DFT results

- Si₂Ti₂Zr (space group No. 127): GGA-PBEsol bulk modulus B 146 GPa
- BaBr₂MgO₂Pb (space group No. 8): GGA-PBEsol bulk modulus B 35 GPa
- As4Se3 (space group R-3m): vdW-DF3-opt1 bulk modulus B 52 GPa
- B₄Ta₂TiZr (space group No. 25): GGA-PBEsol bulk modulus B 246 GPa
- AgHg₂SScSe₃ (space group No. 8): GGA-PBEsol bulk modulus B 54 GPa
- GaIn₂O₆Y (space group No. 187): PET-OMat-S (machine-learned potential) bulk modulus B 141 GPa
- ZrRu2In (space group Fm-3m): LDA bulk modulus B 211 GPa
- AuCu₄La (space group No. 216): PET-OMat-S (machine-learned potential) bulk modulus B 97 GPa
- Ti2Ru2C3N (space group Cmmm): PET-MAD-S 1.6 (machine-learned potential) bulk modulus B 248 GPa
- RaSe₂Sr (space group No. 166): SOGGA bulk modulus B 41 GPa
- Cu₂GaPd (space group No. 123): GGA-PBEsol bulk modulus B 167 GPa
- Ge₂LaPtSi (space group No. 107): SevenNet-l3i5 (machine-learned potential) bulk modulus B 99 GPa